Formula	Symmetry	System	Theory	Remark	Electron-phonon resistivity at 300 K [uOhm cm]	experimental value
LaNiCuGa	R3m, #160	-	GGA-PBEsol	-	28.6	-
SrPt2ZnIn	I-4m2, #119	-	GGA-PBEsol	-	11.6	-
Ti6InSb2	P-62m	-	GGA-PBEsol	doubtful	67.6	-
Ta2Pt	I4/mcm, #140	-	GGA-PBEsol	-	39.5	-
fcc iridium	Fm-3m, #225	uniaxial [111] strain of -1.5%	r²SCAN	-	4.5	unstrained Ir (Fm-3m): resistivity = 5.3 μΩ cm (298 K, near room temperature)
Cu2STe	P-4m2	-	r²SCAN	-	21.7	-
ZrTiW	Imma, #74	-	r²SCAN	-	69.7	-
ordered Ta0.5Nb0.5W	Imm2, #44	-	GGA-PBEsol	-	5.9	-
NbZrCGe	P-6m2, #187	-	GGA-PBEsol	-	43.5	-
NiCuIn4	P4/mmm, #123	fixed NiAgIn4 cell	r²SCAN	-	7.5	-
BaScSb	P4/nmm, #129	-	GGA-PBEsol	doubtful	161.5	-
Zr3Ga	Pm-3m, #221	fixed Zr3Sn cell	GGA-PBEsol	-	37.0	-
BaLaHf2O5	P4/mmm, #123	-	r²SCAN	-	84.7	-
CuGaGe	F-43m	-	r²SCAN	-	10.4	-
NbCu2Zn3	P4/mmm, #123	-	r²SCAN	-	11.0	-
Y4SiSeS2	P2/m, #10	-	GGA-PBEsol	-	21.9	-
Hf4GaSnN2	P-6m2, #187	-	GGA-PBEsol	-	21.7	-
ZrVMo	P3m1, #156	-	GGA-PBEsol	-	39.1	-
W3IrPt2	P4/mmm, #123	fixed Nb3IrPt2 cell	GGA-PBEsol	-	37.3	-
Hf4C3N	Pm-3m	-	r²SCAN	-	14.1	-
W2RhCuAl8	P312, #149	-	r²SCAN	-	87.4	-
VWC	P31m, #157	fixed TiWC cell	r²SCAN	-	52.7	-
HfIrCu2	P4/mmm	on the lattice of HfIrRh2	r²SCAN	-	27.7	-
Ta4TiN5	P-6m2	-	GGA-PBEsol	-	29.1	-
Pt5Au	P4/mmm, #123	-	GGA-PBEsol	-	12.3	-
ScHfIrPd	F-43m, #216	-	r²SCAN	-	23.5	-
ScCu4Ga	Cmmm, #65	fixed YCu4Ga cell	r²SCAN	-	17.2	-
Y3TaN4	Cmmm	on the lattice of Sc3TaN4	GGA-PBEsol	-	9.5	-
BaRh2B2	I4/mmm, #139	-	r²SCAN	-	25.3	-
Ca2Pt3Ag	R-3m, #166	-	r²SCAN	-	20.7	-
BaZn2Ge2	Fmmm	-	GGA-PBEsol	doubtful: it relaxed to a cell whose proportions differ from the given one's by over 8%	39.1	-
TaWMo2C4	P3m1	-	r²SCAN	-	27.6	-